| Crystal | Space group | Method | Result |
|---|---|---|---|
| tetragonal Al$_{2}$Ga$_{2}$B$_{3}$As$_{7}$ | I-4m2, no. 119 | PBEsol | C$_{13}$ 60.57 GPa; C$_{33}$ 171.4 GPa; C$_{44}$ 67.82 GPa; Poisson's ratio (Hill) 0.237; H$_{V}$ (empirical estimate) 8.817 GPa |
| rhombohedral Ni$_{3}$PdCo | R3m, no. 160 | PBEsol | C$_{13}$ 128.0 GPa; C$_{33}$ 400.1 GPa; C$_{44}$ 81.75 GPa; maximum local spin moment 1.762 μB; Poisson's ratio (Hill) 0.305; longitudinal wave speed c$_{L}$ in a polycrystal 5.981 km/s |
| trigonal Zr$_{3}$S$_{2}$Se$_{4}$ | P3m1, no. 156 | rVV10 | C$_{13}$ 11.66 GPa; C$_{33}$ 43.54 GPa; C$_{44}$ 10.53 GPa; Poisson's ratio (Hill) 0.242 |
| hexagonal GaMn$_{4}$C$_{2}$As | P-6m2, no. 187 | PBEsol | C$_{13}$ 147.5 GPa; C$_{33}$ 320.1 GPa; C$_{44}$ 111.9 GPa; maximum local spin moment 1.643 μB; Poisson's ratio (Hill) 0.287; longitudinal wave speed c$_{L}$ in a polycrystal 6.605 km/s |
| VCu2 | I4/mmm | PBEsol | C$_{13}$ 146.6 GPa; C$_{33}$ 257.9 GPa; C$_{44}$ 115.7 GPa; Poisson's ratio (Hill) 0.346; longitudinal wave speed c$_{L}$ in a polycrystal 5.631 km/s; v$_{t}$ (polycrystal) 2.730 km/s |
| tetragonal Zn$_{2}$SiO$_{4}$ | I-42m, no. 121 | PBEsol | C$_{13}$ 97.95 GPa; C$_{33}$ 130.1 GPa; C$_{44}$ 55.13 GPa; Poisson's ratio (Hill) 0.352; longitudinal wave speed c$_{L}$ in a polycrystal 6.028 km/s; v$_{t}$ (polycrystal) 2.879 km/s |
| tetragonal Ra$_{2}$GeO$_{4}$ | I4/mmm, no. 139 | PBEsol | C$_{13}$ 56.75 GPa; C$_{33}$ 135.6 GPa; C$_{44}$ 28.08 GPa; Poisson's ratio (Hill) 0.296; longitudinal wave speed c$_{L}$ in a polycrystal 4.037 km/s; v$_{t}$ (polycrystal) 2.172 km/s |
| Fe6CoPt2Ni | P4mm | PBEsol | C$_{13}$ 191.3 GPa; C$_{33}$ 264.5 GPa; C$_{44}$ 128.6 GPa; maximum local spin moment 2.951 μB; Poisson's ratio (Hill) 0.321; longitudinal wave speed c$_{L}$ in a polycrystal 5.307 km/s |